Calculated properties

| Crystal | System | Theory | Remark | Adsorption energy (negative if bound) [eV] |
|---|---|---|---|---|
| benzene adsorbed on α-cristobalite SiO2(101) with 2.4 OSiMe3 and 2.4 OH per nm² | adsorbed without dissociation, 0.61/nm² | RPBE-D3//r2SCAN+rVV10 | not checked against measurements; one of several forms of this termination | -0.50 |